DFT results

Crystal  System  Functional  Remark  Activation barrier (from the adsorbed state) [eV]  Transition-state energy (relative to the separated reactants) [eV]  Reverse barrier (from the adsorbed products) [eV]  Overall barrier (largest rise from any state to a later one, desorption included) [eV]
α-cristobalite SiO2(101) with 4.9 single silanols per nm²  reaction O-Ni(C5H5)* + H2O + H2O → O-Ni(OH)* + CpH + H2O (co-reactant's ligand exchange; following O-H* + NiCp2 → O-Ni(C5H5)* + CpH; the grafted Ni is bonded to one O of the surface), 1.63 nm² cell  RPBE//r2SCAN+rVV10  r2SCAN+rVV10 missed its lab check on barriers; a higher saddle may lie on the way; a spin crossing wasn't calculated; the path was followed in a higher electronic state  1.40  0.78  0.85  1.40